Calculated properties

With DFT (PBE), we obtain for S (P3_121, No. 152) a magnetic moment of 0.00 Bohr magnetons per atom.
With r²SCAN+rVV10, we obtain for TcBr3 (P6_3/mcm, No. 193) a formation energy per atom of -0.49 eV/atom.